Simulation summary

Within HSE06, Sn5C (P3m1) is found to have a volume of 28.5 Å³/atom.

Within r2SCAN+SOC, Ga3InP3Sb (P3m1) is found to have a volume of 23.7 Å³/atom.

Ga2Ir2La (I4/mmm) was studied in WC, where its density of states within about 0.2 eV of the Fermi level equals 0.457 states/eV per atom.

Within r2SCAN, Cd4S3Se (I4/mmm) (uniaxial strain ∥ [100]: +2%) (remark: without LO-TO splitting) is found to have a highest zone-center phonon of 255 cm-1.

Within PBEsol+D3(BJ), HgMg2S8Zn5 (P3m1) is found to have a volume of 20.5 Å³/atom.

Within r2SCAN+SOC, ZrTa2TiSi2 (Cm) is found to have a volume of 16.6 Å³/atom.

Mo2N4NbZr (Pmm2) was studied in PBEsol, where its volume equals 10.4 Å³/atom.

AgTi4 (I4/mmm) was studied in EAM (force field), where its bulk modulus equals 98 GPa.